First-principles data

- OH-covered amorphous HfO2 (6.7 nm⁻²) whose OH was then replaced by Cl at 6.7 nm⁻², recoil ejection of HfCl4 from the surface, kick along the outward normal to the group HfCl4 as a whole with ligands that it shared with its neighbours, which has 2 Hf-O and 4 Cl-Hf bonds to the surface and whose Hf lies 2.37 Å below the highest atom, 1.19 nm² cell at 0 K, one trajectory after a recoil of 11.8 eV: r2SCAN molecular dynamics (remark: a learned potential made the glass) greatest force pulling the HfCl4 back 6.61 eV/Å, rise of the HfCl4 at the greatest force 0.72 Å, angle of its flight from the normal (as the HfCl4 comes clear) 19 degrees, kinetic energy of its lateral motion (as the HfCl4 comes clear) 0.07 eV, kinetic energy of its rotation and vibration (as the HfCl4 comes clear) 1.50 eV, kinetic energy of the slab (as the HfCl4 comes clear) 1.30 eV